{"formula": "InGaZnO₄ quenched into the amorphous state at 3 K ps⁻¹", "case": "Ga atom (neighbours O at 1.81, 1.83, 1.87 and 1.88 Å; nearest metal Zn at 3.01 Å), quenched structure 1, no defects", "xc": "DFT (r2SCAN)", "remark": "not checked against measurements; a learned potential made the glass", "initial-state Ga 1s core-level binding energy shift relative to the Ga average in the defect-free film [eV]": -0.30}